Computed values

Within rev-vdW-DF2, a (010) film of Al2Cu (about 8 Å thick ({110} on the underlying cubic axes), with Ni for the outermost Cu) is found to have an electron work function of 4.00 eV.
Within HSE06, a neutral aluminum vacancy (next to 5 Al, 4 Co and 1 Sc) in intermetallic ScCo4Al8 in I4/mmm (26-atom cell, from the pure elements) (remark: doubtful: it includes the strain energy of another functional's geometry) is found to have a defect formation energy of 2.34 eV.
A neutral carbon vacancy in Al2CO in P-4m2 (32-atom cell, from the pure elements) was studied in r2SCAN, where its defect formation energy equals 3.10 eV.
Calcium incorporated on the copper sublattice in copper nitride (Cu3N) in Pm-3m (1 in 24) was studied in r2SCAN, where its unit-cell parameter a equals 3.788 Å, its mean dopant–neighbour distance over the 2 closest atoms equals 2.335 Å and its volume change per atom equals -0.170 %.
ordered YSc2In0.5Ga0.5C in I4/mmm was studied in optB88-vdW, where its mean atomic volume equals 20.0 Å3/atom.
A slab model of the (110) surface of intermetallic MnFe3PtPd (about 8 Å thick (on the ordered crystal's own axes)) was studied in PBEsol (remark: doubtful), where its near-Fermi-level density of states (DOS, window half-width ≈ 0.2 eV) equals 1.053 states/eV per atom, its spin polarization near EF equals -35.35 % and its highest spin magnetic moment among all atomic sites equals 3.347 μB.
Within r2SCAN+SOC, a neutral aluminum vacancy in intermetallic MgPt6Al in P4/mmm (32-atom cell) is found to have a near-Fermi-level density of states (DOS, window half-width ≈ 0.4 eV) of 0.722 states/eV per atom.
the (100) CdHg2SeTe2 surface in Cmc21 (20.2 Å film) was studied in PBEsol, where its electron affinity χ equals 4.70 eV.
Within r2SCAN, indium incorporated on the aluminum sublattice in yttrium aluminum nitride (Y3AlN) in Pm-3m (1 in 8) is found to have a ΔE_sub of -0.61 eV.
The (001) facet of chromium silver sulfide (Cr2AgS4) in C2/m (15.8 Å film) was studied in r2SCAN, where its electron work function equals 5.32 eV.
Within PET-OMat-S+D3(BJ) (machine-learned potential), a two-dimensional (2D) nanosheet of orthorhombic SiAs2 in Pbam (3 layers) is found to have an energy of cleavage of 0.41 J/m^2.
Within r2SCAN+D3(BJ), bromine incorporated on the tellurium sublattice (site 3 of 3) in ordered PtSe1.4Te0.6 in P1 (1 in 6) is found to have a near-Fermi-level density of states (DOS, window half-width ≈ 0.4 eV) of 0.309 states/eV per atom.
Within r2SCAN, rhodium incorporated on the magnesium sublattice in chalcopyrite MgSiAs2 in I-42d (1 in 16) is found to have a unit-cell parameter a of 5.909 Å, a c of 10.64 Å, a mean dopant–neighbour distance over the 4 closest atoms of 2.437 Å and a volume change per atom of -0.740 %.
Europium incorporated on the lanthanum sublattice in rhombohedral perovskite LaGaO3 (25% Eu) was studied in optB88-vdW+U, where its net spin magnetization integrated over the cell equals 6 μB and its highest spin magnetic moment among all atomic sites equals 5.940 μB.
strontium lead oxide (Sr5Pb3O8) in Imm2 was studied in rev-vdW-DF2, where its E_form equals -2.32 eV/atom.
Within r2SCAN, a neutral Se-on-Cu antisite in CuGePSe in R3m (28-atom cell) is found to have a near-Fermi-level density of states (DOS, window half-width ≈ 0.4 eV) of 0.292 states/eV per atom.